r2SCAN meta-GGA run on zinc-blende gallium(III) arsenide, complex of antisite arsenic on the gallium sublattice and a gallium monovacancy (As_Ga–V_Ga), total magnetization (μB): 2 for q = +1, 1 for q = 0 (remark: the same atoms are lower as another defect; the spin is unsure; depends on the cell's size; such barriers missed their lab check, and real ones can be far lower) finished: Marcus barrier for electron capture in charge state +1 = 2.47 eV, hole capture barrier Eb (classical, CCD, initial charge state q = 0) = 0.02 eV, non-radiative hole-capture barrier by Marcus theory, starting from charge state 0 = 0.02 eV
HSE06 hybrid DFT run on wurtzite aluminium nitride, arsenic-on-aluminum substitution (As_Al), total magnetization (μB): 0 for q = +2, 1 for q = +1 (remark: one charge is never the lowest (negative U); such barriers missed their lab check, and real ones can be far lower) finished: Marcus barrier for electron capture in charge state +2 = 0.06 eV, hole capture barrier Eb (classical, CCD, initial charge state q = +1) = 0.88 eV, non-radiative hole-capture barrier by Marcus theory, starting from charge state +1 = 0.88 eV